Calculated properties

Formula; Symmetry; System; Theory; Remark; Formation energy per atom [eV atom⁻¹]
YRh2AlGe; P4/nmm, tetragonal; -; HSE06; doubtful: it includes the strain energy of another functional's geometry; -1.13
Cs2SnCl3Br; I4mm, tetragonal; -; r2SCAN; -; -1.77
Ti2RuNi2Al5; P4/mmm, tetragonal; -; PET-OMat-S (machine-learned potential); -; -0.56
V2Co; I4/mcm, tetragonal; -; PET-OMat-S (machine-learned potential); -; -0.10
Ir2PdSi2; P4/mbm, tetragonal; -; PET-OMat-S (machine-learned potential); -; -0.55
Sr2IrBiO6; P-1, triclinic; -; r2SCAN; "not the ground state; doubtful"; -1.89
ordered Mo0.5W0.5B2; R-3m, rhombohedral; ordered, space group R-3m, 14% unlike pairs; r2SCAN; -; -0.39
Mn5Fe; Cmmm; -; PET-OMat-S (machine-learned potential); -; -0.01
LiAuAl2Se4; I-42m, tetragonal; -; LDA; doubtful: it includes the strain energy of another functional's geometry; -0.74
CaAu4Sn; F-43m; -; HSE06; doubtful: it includes the strain energy of another functional's geometry; -0.40
Mg3Y4Ag; P4/mmm, tetragonal; -; r2SCAN; -; -0.18
FeZn6Ga6; C2/m, monoclinic; -; PBEsol; -; -0.01